With r2SCAN ΔSCF, we obtain for C on Si's site next to P on Si's site in 4H-SiC [P63mc] (4H polytype, charge -1, on the Si site with 4 C at 1.88 to 1.89 Å, atom: C with 1 P at 1.70 Å and 2 Si at 1.81 to 1.82 Å, 1.7 Å from the defect) (remark: such values missed their lab check) a ΔEB(C 1s) relative to the same site in the perfect lattice of -1.37 eV, a C 1s core-level shift with respect to the site-averaged pristine bulk value of -1.39 eV, an initial-state C 1s binding-energy shift with respect to the corresponding site in the pristine crystal of -1.25 eV and a screening contribution to the C 1s binding-energy shift with respect to the corresponding site in the pristine crystal of -0.12 eV.

With HSE, we obtain for K on Al's site in ScAl7N8 [Cm] (an ordered alloy, on the 2a site with 4 N neighbours at a mean 1.91 Å) (remark: a lower state may be missing; a further charge may be stable) a minimum stable charge q_min of -2 e.

With r²SCAN, we obtain for an O atom (bonded to 1 In, 1 Ga and 1 Zn; 3.16 Å from the defect) at interstitial H (charge +1; as a hydroxyl; nearest metals Zn at 2.2 Å, Zn at 2.6 Å, Ga at 2.7 Å, Ga at 2.8 Å and In at 2.9 Å) in non-crystalline In–Ga–Zn oxide with [In]:[Ga]:[Zn] = 1:2:1 (remark: such values missed their lab check; a learned potential made the glass) a ¹⁷O quadrupole coupling constant (C_Q) of 4.44 MHz and a quadrupole asymmetry parameter η of 0.66.

With RPBE//r2SCAN+rVV10, we obtain for the etch step HF(g) → F (on 1 In) + H (on 1 O) (HF splitting its H-F bond, starting over In and O) on fluorinated bixbyite In2O3(111), with 10.1 F per nm² (1.78 nm² cell) (remark: not checked against measurements; a higher saddle may lie on the way; the surface has many forms, and lower ones may exist) an intrinsic activation energy (relative to the adsorbed reactant) of 0.67 eV, a transition-state energy relative to the separated reactants of 0.09 eV and a backward reaction barrier of 0.04 eV.

Calculations on Sn_C in Ta2AlC [P63/mmc, No. 194] with PBEsol on r2SCAN geometries (remark: not checked against measurements) yield a dissolution energy of Sn with bulk Sn and diamond as reference states of 9.08 eV.

With GGA-PBEsol, we obtain for 1 Al_Mg + 1 Li_Mg in 16-formula-unit rock-salt MgO (lowest-energy config. found, stress = 0, SG I4/mmm) (remark: not checked against measurements) a lowest Γ-point optical phonon frequency (32-atom cell, no LO-TO splitting) of 214 cm⁻¹ and a frequency of the hardest optical Γ mode in the 32-atom cell with no LO-TO correction of 619 cm⁻¹.

Calculations on the reaction HfH(cyclo[CCHCHCHCH])Cp(NH)Cl* → HfH(cyclo[CCHCHCHCH])Cp(NH)* + Cl* on Hf/N-terminated HfN(100) with harmonic transition-state theory on r2SCAN+rVV10//rev-vdW-DF2 (remark: the same calculation in rev-vdW-DF2 missed its lab check on barriers) yield a log10 of the forward rate constant in s⁻¹ at 200 °C of 10.5, a log10 of the forward rate constant in s⁻¹ at 300 °C of 10.9, a log10 of the forward rate constant in s⁻¹ at 400 °C of 11.1 and a log10 of the reverse rate coefficient in s⁻¹ per surface site at 300 °C, for unit coverages of the reacting species of 9.0.

With rev-vdW-DF2, we obtain for SiH3Cl* ⟶ SiH2Cl* + H* on a 10.1 nm⁻² F-precovered, Si-terminated RhSi(011) surface (MnP type, b < a < c) (slab area 1.58 × 10⁻¹⁴ cm² per cell) (remark: this method missed its lab check on clean surfaces' barriers; the layer has a lower arrangement that the search missed; the saddle has no imaginary mode on a rigid slab; the surface itself rearranges; counts from the reactant's rearranged layer; may include a further rebuilding of the surface; any barrier to entering the layer is left out; the saddle is mainly another motion than the bond's breaking) an Ea,app (from the gas-phase reactant) of -0.48 eV.

With r2SCAN ΔSCF on r2SCAN+rVV10 geometries, we obtain for an I atom (bonded to Si, and to Hf of the surface) of intact adsorbed SiI4 on OH-terminated m-HfO2(-111) (terminal OH: 2.3 nm⁻², bridging OH: 2.3 nm⁻²) (coverage = 0.76/nm2) (remark: not checked against measurements; partly dissociated, with a bond stretched by over 18%; at best metastable, as a reacted form is lower) an I 3d5/2 BE shift (reference: I attached to Si in SiI4 vapor) of -1.70 eV, an initial-state contribution to the I 3d5/2 core-level shift relative to I bonded to Si in gas-phase SiI4 of -0.59 eV and a final-state contribution to the I 3d5/2 core-level shift relative to I bonded to Si in gas-phase SiI4 of -1.11 eV.

Calculations on AlH2Cp adsorbed on Al/Cu-terminated η2-CuAl(001) (axes b < c < a) with RPBE//rev-vdW-DF2 (remark: the same calculation in rev-vdW-DF2 missed its lab check) yield a formation energy (against AlH2Cp(g)) of -1.30 eV and a formation energy w.r.t. Al(s) + CH4(g) + H2(g) of 5.86 eV.

With HISS, we obtain for nitrogen on the oxygen site with added hydrogen near the interface of a-Al2O3 on a-InGa3Zn2O8 (a-InGa3Zn2O8 side of interface 1, d = 0.2 Å) (remark: one site in one model; the passivant doesn't stay bonded at the defect; includes a wider rearrangement of the stack; an unsure charge correction; its depth differs with its charge; the same calculation in HSE06 missed its lab check) a +6/+4 trap level above the valence band edge of amorphous InGa3Zn2O8 of 2.22 eV.

With r²SCAN, we obtain for lead-doped InP (F-43m) with a dopant concentration of 3.1×10²⁰ atoms/cm³ (1.56% of the indium replaced) (ordered array of neutral impurities with -43m local symmetry, at the pure host's r2SCAN+rVV10 lattice parameters) (remark: not checked against measurements) a mean radius R1 of the first coordination shell of Pb of 2.697 Å, a Pb displacement from the substitutional site of 0.00 Å, a magnetic moment per impurity atom of 0.92 μ_B and a ⟨dNN⟩ of the replaced atom in the pure host of 2.549 Å.